InCdAgSe3 (Cm) | r2SCAN+rVV10 shifted to the HSE06 gap | refractive index along the b axis at 589 nm 2.52 | refractive index at 589 nm in a direction 12° from the a axis 2.82 | n at 589 nm along the indicatrix axis 37° from the crystallographic c axis 2.85
Pu2BaSe4 (Cmcm) | r2SCAN+rVV10 | mean Bader charge on barium atoms 1.46 e | mean Bader charge on plutonium atoms 1.73 e | mean Bader charge on selenium atoms -1.23 e
TiCu2 (P6/mmm) | r²SCAN (remark: metallic, and in good metals electrons carry most of the heat) | electronic part of the thermal conductivity at room temperature derived from the electrical resistivity via the W–F law 33 W m⁻¹ K⁻¹ | K/G 2.33 | vl 5.63 km/s | vt 2.94 km/s | Debye sound velocity vD 3.29 km/s | TD 417 K | κ_min 1.2 W m⁻¹ K⁻¹
LuBa2O3Br (P4/nmm) | r²SCAN | V/N 20.7 A^3/atom
RhCoTi2 (P4/mmm) | r²SCAN | Drude plasma energy ħΩ_p 4.56 eV | root-mean-square Fermi velocity 3.88 ×10⁵ m/s | resistivity–mean free path product (ρλ) 9.75 ×10⁻¹⁶ Ω m² | lowest Drude plasma frequency 4.19 eV | highest plasma frequency ωp in any direction 5.23 eV | resistivity–mean free path product along the best axis 7.41 ×10⁻¹⁶ Ω m²
Pd3La2P4 (P-4m2) | r²SCAN | mean Bader charge on lanthanum atoms 1.65 e | mean Bader charge on palladium atoms -0.29 e | mean Bader charge on phosphorus atoms -0.60 e
V6P2N (C2/m) | r²SCAN | nearest-neighbour V–N distance 2.00 Å | nearest-neighbour V–P distance 2.34 Å
AlAg7 (P4/mmm) | r²SCAN | real part of the dielectric function at 633 nm -19 | ε2 at 633 nm 3.7
CuDy2B8O16 (P21/c) | r2SCAN shifted to the HSE06 gap | refractive index along the c axis at 589 nm 1.62 | n (E ∥ a, λ = 589 nm) 1.70 | refractive index along the b axis at 589 nm 1.70
O2PdF5 (P1) | r2SCAN+rVV10 | μ0M 0.11 T | Fermi-level spin polarization 46 %
Lu4NiGa12 (Im-3m) | r²SCAN | elastic constant C11 167 GPa | elastic constant C12 51.6 GPa | elastic constant C44 61.2 GPa
Zn4Au4Zr3 (Immm) | r²SCAN | real part of the dielectric function at 633 nm -5.4 | ε2 at 633 nm 21
Sn4Mg4Ca3 (Immm) | r²SCAN | reflectivity (450 nm) 61 % | reflectivity (550 nm) 60 % | reflectivity (633 nm) 55 % | reflectivity (650 nm) 54 %
ZnCuLa2 (P4/mmm) | r²SCAN | V/N 25.4 A^3/atom
Ba4CaTe5 (R-3m) | r2SCAN+rVV10 | elastic constant C11 57.3 GPa | elastic constant C12 18.2 GPa | elastic constant C13 25.4 GPa | elastic constant C33 52.3 GPa | elastic constant C44 28.2 GPa | elastic constant C14 10.3 GPa
Cu4ZnAl3 (Pmma) | r²SCAN | reflectivity (450 nm) 73 % | reflectivity (550 nm) 70 % | reflectivity (633 nm) 68 % | reflectivity (650 nm) 67 %
SnY6P3S2 (C2/m) | r²SCAN | mean Bader charge on yttrium atoms 1.80 e | mean Bader charge on tin atoms -1.77 e | mean Bader charge on phosphorus atoms -1.97 e | mean Bader charge on sulfur atoms -1.55 e
Pd2MnMg (P4/mmm) | r²SCAN | ΔEf -0.61 eV/atom
GaY2As (Cmcm) | r²SCAN | L* (CIELAB colour) 69 | redness (a*) 0.00 | b* -1 | C* 1
Pt3NiGe2 (Ibam) | r²SCAN | L* (CIELAB colour) 78 | redness (a*) 1 | b* 5 | C* 5
Mg6Cu16Si7-type Ni16Nb6Ge7 | r²SCAN | occupation n_4d per Nb atom 4.3 | niobium 4d band centre (filled states only, Fermi level at zero) -2.72 eV | occupation n_3d per Ni atom 8.9 | nickel 3d band centre (filled states only, Fermi level at zero) -2.35 eV | occupation n_4s per Ge atom 1.3 | germanium 4s band centre (filled states only, Fermi level at zero) -10.40 eV
Al2GaPdSc4 (R-3m) | r²SCAN | C_abs/V of a small sphere in water (400–700 nm) 16 μm²/μm³ | C_abs/V of a small sphere in water (700–1350 nm) 6.1 μm²/μm³
UAu2KI8 (P-1) | r2SCAN+rVV10 | largest spin magnetic moment in an atom-centered sphere 1.64 μ_B
Y4SiBr6 (Pbam) | r2SCAN+rVV10 | V/N 33.2 A^3/atom
PdCo3 (P63/mmc) | r²SCAN | relative change in magnetic moment per unit volumetric strain, (dM/M)/(dV/V) 0.32 | B 206 GPa
AuYBaTe3 (C2/m) | r2SCAN+rVV10 | average Bader volume per Ba atom 27.5 Å3 | average Bader volume per Y atom 16.3 Å3 | average Bader volume per Au atom 28.9 Å3 | average Bader volume per Te atom 40.9 Å3
zincblende BiIn | r2SCAN+rVV10 | partial DOS of In 5s states at EF per eV and In atom 0.001 | partial DOS of In 5p states at EF per eV and In atom 0.007 | partial DOS of Bi 6s states at EF per eV and Bi atom 0.00 | partial DOS of Bi 6p states at EF per eV and Bi atom 0.036
AlCuV2 (P21/m) | r²SCAN | reflection dip wavelength λ_dip 630 nm | dip reflectivity R_dip 54 %
AlNdH6 (R-3m) | r²SCAN | conduction-band effective mass parallel to the ab plane 0.24 m_e | electron effective mass along c 0.93 m_e
PaGa2NaCl8 (P2/m) | r2SCAN+rVV10 | theoretical band gap Eg 0.88 eV
ordered SnSe0.5S1.5 (R-3m) | HSE06 | theoretical band gap Eg 1.63 eV
C7H8N6O2S (P-1) | r2SCAN+rVV10 | bulk elastic modulus 17 GPa